DFT results

Compound; Case; Method; Remark; Result
OH/H-terminated Si(100)-(2×1), one OH and one H per dimer, with the OH groups all on one side of the row; etch step (*Si)2(*SiH)Si(OH) + HCl(g) → (*Si)2(*SiH)SiCl + H2O(g) (HCl replacing OH), cell area 1.18 nm²; r2SCAN+rVV10; -; "Si-Cl distance at the transition state (a bond that the reaction forms) 2.30 Å; O-H distance at the transition state (a bond that the reaction forms) 0.97 Å; Cl-H distance at the transition state (a bond that the reaction breaks) 2.34 Å; Si-O distance at the transition state (a bond that the reaction breaks) 2.19 Å; lower bound on the transition state's imaginary frequency 121 cm-1"
amorphous SiO2 with 2.1 OSiMe3 and 2.1 OH per nm²; etch step (*O)3Si(OH) + HCl(g) → (*O)2SiCl(OH) + *OH (HCl breaking the Si-O back bond), at the Si that starts bonded to O at 1.61, O at 1.61, O at 1.62 and O at 1.65 Å, whose 1.65 Å bond breaks, 1.45 nm² cell; r2SCAN+rVV10; "one patch of a glass that a learned potential made; one site of one small amorphous model; the reference surface relaxed to a lower form"; "Si-Cl distance at the transition state (a bond that the reaction forms) 2.45 Å; O-H distance at the transition state (a bond that the reaction forms) 1.01 Å; Cl-H distance at the transition state (a bond that the reaction breaks) 1.93 Å; Si-O distance at the transition state (a bond that the reaction breaks) 1.91 Å"